Crystal; Symmetry; Theory; Result
intermetallic Y₆Pd₅Pt; Cmmm, orthorhombic; r²SCAN; "imaginary part of the interband dielectric function at 0.5 eV 14; imaginary part of the interband dielectric function at 0.75 eV 5.3; imaginary part of the interband dielectric function at 1 eV 4.9; imaginary part of the interband dielectric function at 1.25 eV 9.1; imaginary part of the interband dielectric function at 1.5 eV 12; imaginary part of the interband dielectric function at 2 eV 8.1"
Am₃Mn₂Sb₃O₁₄; R-3m, rhombohedral; r2SCAN+U; "effective mass of electrons in the (001) plane 6.6 m0; me* along c 4.2 m0"
Na₂PmYS₄ (sodium promethium yttrium sulfide); P2/m, monoclinic; r²SCAN; heat of formation -2.12 eV per atom
SrYAgBr6; P-31c; r2SCAN+rVV10; "shortest Y–Br bond length 2.80 Å; shortest Ag–Br bond length 2.86 Å; shortest Sr–Br bond length 3.04 Å"
intermetallic Ca₃MgSn₁₂; P4/mmm, tetragonal; r²SCAN; "abs. cross section per particle volume (small sphere in water, 400–700 nm) 8.5 μm²/μm³; abs. cross section per particle volume (small sphere in water, 700–1350 nm) 1.5 μm²/μm³"
C₉H₁₆N₃O₅P; P-1, triclinic; r2SCAN+rVV10; "effective electron mass in the a direction 8.7 m0; electron effective mass along a direction 2° from the reciprocal axis c* 34 m0"
PbRuF₅ (lead ruthenium fluoride); C2/c, monoclinic; r²SCAN; electron effective mass along the b axis 36 m0
Y3MgAg3In2; Amm2; r²SCAN; "shear elastic modulus 28.4 GPa; E 75.4 GPa; Poisson coefficient 0.33; density 6.69 g/cm³; incompressibility K 72.1 GPa; elastic anisotropy index Aᵁ 2.4"
intermetallic TaPd₄Cu₅; P-1, triclinic; r²SCAN; "occupation n_5d per Ta atom 3.9; centroid of the occupied Ta 5d PDOS (EF = 0) -3.46 eV; occupation n_4d per Pd atom 9.3; centroid of the occupied Pd 4d PDOS (EF = 0) -3.49 eV; occupation n_3d per Cu atom 9.7; centroid of the occupied Cu 3d PDOS (EF = 0) -2.75 eV"
ZnCrO₅P; C2/c, monoclinic; r2SCAN+U; "average Zn Bader charge 1.37 e; average Cr Bader charge 1.97 e; average P Bader charge 3.87 e; average O Bader charge -1.44 e"
C18H14AuCl2PS; P-1; HSE; "computed smallest direct band-gap energy Eg,dir 3.56 eV; bandgap calculated with spin–orbit coupling (SOC) 3.57 eV; computed SOC-corrected minimum direct gap 3.59 eV"
Mn3TiP6Te2O24; R3; HSE; computed electronic band gap 2.85 eV